DFT results

CF3CHO adsorbed on Ru(0001) was studied in rev-vdW-DF2, where its shortest bond from adsorbate O to surface Ru equals 2.14 Å, its shortest bond from adsorbate C to surface Ru equals 2.13 Å, its O-C bond length within the adsorbate equals 1.42 Å, its C-H bond length within the adsorbate equals 1.11 Å, its C-C bond length within the adsorbate equals 1.52 Å and its longest C-F bond length within the adsorbate equals 1.39 Å.